Simulation summary

| compound | symmetry | theory | remark | result |
|---|---|---|---|---|
| Bi$_{2}$SnCa$_{2}$ | #194 | HSE06 hybrid DFT | - | calculated band gap with spin-orbit coupling 0.00 eV |
| Ga$_{2}$CuPt$_{4}$Mn | #123 | r2SCAN meta-GGA | elastically unstable | elastic constant (C11) 306 GPa; elastic constant (C12) 119 GPa; elastic constant (C13) 152 GPa; elastic constant (C33) 336 GPa; elastic constant (C44) 71.3 GPa; elastic constant (C66) -13.9 GPa |
| C$_{9}$H$_{6}$AuClN$_{3}$PS$_{3}$ | #2 | r2SCAN+rVV10 | - | mean Bader charge (Cl) -0.56 e |
| ordered Ba$_{0.8}$Sr$_{0.2}$HfO$_{3}$ | #166 | r2SCAN meta-GGA | - | shear modulus 108 GPa; Young's modulus 268 GPa; Poisson ratio 0.24; density 8.13 g/cm³; hydrostatic bulk modulus 172 GPa; universal anisotropy index 0.11 |
| Ca4Zn3Sn | R-3m | r2SCAN meta-GGA | - | interband ε2 (0.5 eV) 41; interband ε2 (0.75 eV) 15; interband ε2 (1 eV) 9.3; interband ε2 (1.25 eV) 10; interband ε2 (1.5 eV) 15; interband ε2 (2 eV) 13 |
| Al$_{2}$Ni$_{9}$Nb | #123 | r2SCAN meta-GGA | - | states at the Fermi level per eV per atom of its element (Nb 4d) 0.14; states at the Fermi level per eV per atom of its element (Ni 3d) 0.55; states at the Fermi level per eV per atom of its element (Al 3p) 0.083 |
| Sc$_{8}$Ge$_{3}$PSe$_{4}$ | #166 | r2SCAN meta-GGA | - | field gradient Vzz (Ge) 0.56 ×10²¹ V/m²; field gradient's asymmetry (Ge) 0.60; quadrupole coupling size (Ge) 2.66 MHz; highest NQR line (Ge) 0.431 MHz; field gradient Vzz (P) 0.27 ×10²¹ V/m²; field gradient's asymmetry (P) 0.00 |
| IrRuLaBa$_{3}$O$_{9}$ | #186 | HSE06 hybrid DFT | - | calculated least direct gap 1.40 eV |
| Rh$_{2}$BaSi | #59 | r2SCAN meta-GGA | - | reflectance (450 nm) 46 %; reflectance (550 nm) 51 %; reflectance (633 nm) 50 %; reflectance (650 nm) 49 % |
| Zn$_{7}$Cu$_{3}$ | #12 | r2SCAN meta-GGA | - | states at the Fermi level per eV per atom of its element (Cu 3d) 0.051; states at the Fermi level per eV per atom of its element (Zn 3d) 0.005 |
| Ga$_{5}$Zn$_{3}$Sr$_{2}$ | #72 | r2SCAN meta-GGA | - | states at the Fermi level per eV per atom of its element (Sr 4d) 0.33; states at the Fermi level per eV per atom of its element (Zn 3d) 0.013; states at the Fermi level per eV per atom of its element (Ga 4s) 0.041; states at the Fermi level per eV per atom of its element (Ga 4p) 0.35 |
| CrNaK$_{2}$Br$_{6}$ | #14 | r2SCAN+U+rVV10 | - | mean Bader basin volume (K) 21.5 Å³; mean Bader basin volume (Na) 9.3 Å³; mean Bader basin volume (Cr) 10.2 Å³; mean Bader basin volume (Br) 37.8 Å³ |